Simulation summary

- Mg<sub>4</sub>Rh<sub>2</sub>SnGe in P-6m2, #187: r²SCAN N(E) within ~0.2 eV of E<sub>F</sub> 0.331 states/eV per atom
- In<sub>3</sub>Ga<sub>2</sub>N<sub>4</sub>As in R3m, #160, +0.75% axial strain in the [0001] direction: GGA-PBEsol volume per atom 16.0 Å³ per atom
- VMnGa in I4mm, #107: MACE-MPA-0 (machine-learned potential) bulk modulus 146 GPa
- SrRh<sub>2</sub>B<sub>2</sub>N in I4/mmm, #139, at a pressure of 5 GPa: LDA volume per atom 11.8 Å³ per atom